Task: estimate the ωB97M-V/SMD//B3LYP-D4 with no outer waters result for the aqueous [La(C2H7O7P2)(H2O)7]²⁺ ion (capped square antiprismatic, singlet, ligand bound by 2 phosphoryl O, protonated at alcohol O and phosphoryl O ×3; ligand, in any protonation state: 1-hydroxyethane-1,1-diphosphonate).
Answer: Wiberg bond order between La and the ligand's phosphoryl O 0.31, smallest Wiberg bond order among the La–OH2 bonds 0.22 and maximum La–OH₂ Wiberg bond index 0.25